DFT results

Task: estimate the r2SCAN meta-GGA result for the (0001) surface of MnCo3Ge2 (space group P-3m1).
Answer: surface formation energy 1.44 J m-2

Q: What does r²SCAN+DMFT at 600 K give for MgNi4O8 (space group R-3m)?
A: The DMFT fractional weight of one magnetic ion species in the states at the poorer gap edge is 0.00 %.

Q: What does r²SCAN+rVV10 give for the (102) surface of tetragonal Ag₂InGaTe₄ (space group I4̄)?
A: The surface formation energy is 0.43 J m-2.

Task: estimate the r2SCAN meta-GGA result for the (101̄7) surface of rhombohedral NaInS₂ (space group R3̄m).
Answer: surface formation energy 0.43 J m-2